DFT results

Crystal & Symmetry & Method & Result \\
\hline
orthorhombic antiperovskite Ca$_{3}$SiO & Pnma & r²SCAN & electric field gradient (EFG) V$_{zz}$ at silicon nuclei -0.62 ×10²¹ V/m²; η$_{Q}$(Si) 0.82; electric field gradient (EFG) V$_{zz}$ at oxygen nuclei -0.048 ×10²¹ V/m²; η$_{Q}$(O) 0.96; magnitude of e²qQ/h at the O site 0.030 MHz; highest O NQR frequency 0.008 MHz \\
TaZrHf$_{2}$N & P4/mmm & r²SCAN & electric field gradient (EFG) V$_{zz}$ at hafnium nuclei -26.0 ×10²¹ V/m²; η$_{Q}$(Hf) 0.02; magnitude of e²qQ/h at the Hf site 2119 MHz; highest Hf NQR frequency 454 MHz; electric field gradient (EFG) V$_{zz}$ at zirconium nuclei -9.70 ×10²¹ V/m²; η$_{Q}$(Zr) 0.00 \\
AlSiS$_{3}$ & P$\bar{3}$1m & r2SCAN+rVV10 & electric field gradient (EFG) V$_{zz}$ at sulfur nuclei 9.57 ×10²¹ V/m²; η$_{Q}$(S) 0.33; magnitude of e²qQ/h at the S site 16.1 MHz; highest S NQR frequency 8.17 MHz \\
ZnMg$_{2}$O$_{3}$ & Cmc2$_{1}$ & r²SCAN & electric field gradient (EFG) V$_{zz}$ at magnesium nuclei 0.41 ×10²¹ V/m²; η$_{Q}$(Mg) 0.15; magnitude of e²qQ/h at the Mg site 1.98 MHz; highest Mg NQR frequency 0.592 MHz; electric field gradient (EFG) V$_{zz}$ at zinc nuclei 1.19 ×10²¹ V/m²; η$_{Q}$(Zn) 0.05 \\